First-principles data

RhCl(CO)(a) → RhCl(a) + CO(a) on iodine-precovered rhodium (111) at 4.0 I nm⁻², supercell area of 1.01 nm² | rev-vdW-DF2 (remark: the barrier may be too high, as the path starts above the reactants' lowest state; the saddle has no imaginary mode on a rigid slab) | transition-state Rh–O bond length for the bond being broken 2.64 angstrom | net Bader charge of the adsorbate at the transition state -0.60 e | ΔZPE‡ (forward) -0.03 eV